DFT results

germanium-I, neutral V_Ge defect, vs. pure elements, 32 atoms/cell
functional: MACE-MPA-0 (machine-learned potential)
energy of formation: 1.77 eV
observed: Ge (Fd-3m): vacancy formation energy 2.01 eV

AlN2Sc (space group Cm), Ti_Sc defect (site 3 of 3), 1-in-6 replacement
functional: DFT (r2SCAN)
calculated max. energy gap near EF: 2.803 eV
calculated ε(lowest unoccupied) − ε(highest occupied): 0.389 eV

Cl8Ta3, two-dimensional crystal
functional: DFT-PBEsol
work function φ: 4.15 eV

rubidium chloride (space group Pm-3m), (110) surface, slab thickness = 11.0 Å
functional: PBEsol+D3
surface energy: 0.39 J m-2

CoTi, (110)-oriented film, around 8 angstroms thick, outermost titanium swapped out for platinum
functional: DFT-PBE
work function φ: 4.90 eV

HfN3TiZr (space group P3m1)
functional: DFT-PBE
density of states within about 0.4 eV of the Fermi energy: 0.342 states/eV per atom

AgNi (space group P4/mmm)
functional: DFT-PBEsol
remark: doubtful
density of states within about 0.4 eV of the Fermi energy: 1.137 states/eV per atom
spin polarization P close to the Fermi level: -38.10 %

CuAl3 (space group C2/m), (010) surface, 8.4 Å film
functional: DFT-PBE
remark: doubtful: the k-mesh, or the interpolation on it, may be too coarse
density of states within about 0.2 eV of the Fermi energy: 0.349 states/eV per atom